DFT results

DFT-r2SCAN predicts that IrP2 (space group P21/c) has an electron Frohlich coupling of 0.280, an electron polaron binding of 13 meV, an electron polaron mass of 0.88 m_e, a hole Frohlich coupling of 0.213, a hole polaron binding of 9.8 meV and a hole polaron mass of 0.46 m_e.
DFT-r2SCAN gives MgInF5 (space group C2/c, No. 15) a highest mode slope of 8.5 cm-1/GPa, a highest mode Gruneisen parameter of 1.34, a least Gruneisen parameter of modes from 50 cm-1 of -11.5 and a bulk modulus of 94 GPa.
HSE06+SOC predicts that conduction electrons in In2Te2S (space group I41md, No. 109) has a Seebeck coefficient at 900 K (doping 1e+18 per cm³) of -663 μV/K, a Seebeck coefficient at 900 K (doping 1e+19 per cm³) of -466 μV/K, a Seebeck coefficient at 900 K (doping 1e+20 per cm³) of -281 μV/K and a Seebeck coefficient at 900 K (doping 1e+21 per cm³) of -116 μV/K.
DFT-r2SCAN gives Ca5Ir3O12 (space group P-62m, No. 189) (at 300 K) a frequency below which heat is carried in 100 nm grains (50%) of 118 cm-1 and a frequency below which heat is carried in 100 nm grains (90%) of 233 cm-1.
r2SCAN+SOC predicts that conduction electrons in BaNiN3 (space group C2/m, No. 12) (remark: The undoped crystal's own electrons and holes change the coefficient by 10 μV/K or more up to 10¹⁹ per cm³ at 600 K and up to 10²⁰ at 900 K, and the second set's often at heavier doping and lower temperature too. Those values hang on the gap, and on giving electrons and holes the same relaxation time. r2SCAN usually makes a gap too narrow. HSE06 gives these bands a gap of 1.66 eV; The electrons are so heavy that they may hop rather than move in bands, which the calculation assumes) has a Seebeck coefficient at 900 K (doping 1e+18 per cm³) of -59 μV/K, a Seebeck coefficient at 900 K (doping 1e+19 per cm³) of -84 μV/K, a Seebeck coefficient at 900 K (doping 1e+20 per cm³) of -242 μV/K and a Seebeck coefficient at 900 K (doping 1e+21 per cm³) of -177 μV/K.
DFT-r2SCAN gives Y3O3S (space group R-3, No. 148) a rms displacement at 298 K (Y, c) of 0.068 Å, a rms displacement at 298 K (Y, perpendicular to c) of 0.066 Å, a rms displacement at 298 K (O, c) of 0.076 Å, a rms displacement at 298 K (O, perpendicular to c) of 0.076 Å, a rms displacement at 298 K (S, c) of 0.069 Å and a rms displacement at 298 K (S, perpendicular to c) of 0.077 Å.
r2SCAN+rVV10 predicts that BiSe2 (space group C2/m, No. 12) has a highest phonon frequency of 244 cm-1, a mean phonon frequency of 109 cm-1, a Debye temperature of the mean phonon frequency of 210 K, a widest phonon gap of 44 cm-1, a zero point energy of 20.3 meV/atom and an isochoric specific heat at 298 K of 0.198 J/(g K).
r2SCAN+SOC gives hexagonal Na3Bi (space group P63/mmc, No. 194) (remark: The undoped crystal's own electrons and holes change the coefficient by 10 μV/K or more up to 10¹⁹ per cm³ at 300 K, up to 10²⁰ at 600 K and up to 10²⁰ at 900 K, and the second set's often at heavier doping and lower temperature too. Those values, of which some even have their sign reversed, hang on the gap, and on giving electrons and holes the same relaxation time. r2SCAN can close a real gap. HSE06 gives these bands a gap of 0.02 eV) a undoped conductivity over relaxation time (300 K) of 0.63 ×10¹⁸ per Ω m s, a undoped conductivity over relaxation time (600 K) of 1.6 ×10¹⁸ per Ω m s and a undoped conductivity over relaxation time (900 K) of 3.0 ×10¹⁸ per Ω m s.
r2SCAN+U predicts that NiVO4 (space group C2/m) (at 300 K) has a frequency below which heat is carried in 100 nm grains (50%) of 114 cm-1 and a frequency below which heat is carried in 100 nm grains (90%) of 320 cm-1.
r2SCAN+SOC gives p-type carriers in K2HgO2 (space group I4/mmm, No. 139) a Seebeck coefficient at 600 K (doping 1e+18 per cm³) of 772 μV/K, a Seebeck coefficient at 600 K (doping 1e+19 per cm³) of 574 μV/K, a Seebeck coefficient at 600 K (doping 1e+20 per cm³) of 377 μV/K and a Seebeck coefficient at 600 K (doping 1e+21 per cm³) of 193 μV/K.
DFT-r2SCAN gives Rb2BaCr2O8 (space group R-3m, No. 166) an energy above hull of 0.0 meV/atom, a cohesive energy of 4.92 eV/atom and a density of 4.16 g/cm³.
DFT-r2SCAN gives Y3GaS6 (space group Cmc21, No. 36) an isochoric specific heat at 298 K of 0.430 J/(g K).
DFT-r2SCAN gives tetragonal zircon BiVO4 (space group I41/amd, No. 141) an electron Frohlich coupling of 4.69, an electron polaron binding of 239 meV, a hole Frohlich coupling of 2.95, a hole polaron binding of 147 meV, a hole polaron mass of 1.7 m_e and a mean longitudinal polar phonon of 49 meV.
r2SCAN and r2SCAN+rVV10 predicts that MgHg2S3 (space group Imm2, No. 44) (remark: signs depend on the cell's orientation) has a Pockels coefficient (r51) of 10.8 pm/V, a Pockels coefficient (r13) of 8.78 pm/V, a Pockels coefficient (r42) of -7.94 pm/V, a Pockels coefficient (r23) of -7.00 pm/V and a Pockels coefficient (r33) of -0.10 pm/V.
DFT-r2SCAN gives Sn4P3 (space group R-3m, No. 166) a phonon energy below which half of the resistivity at 77 K lies of 11 meV.
r2SCAN+SOC predicts that Ba2SrCa3Te6 (space group C2/m, No. 12) has a undoped conductivity over relaxation time (900 K) of 0.00034 ×10¹⁸ per Ω m s.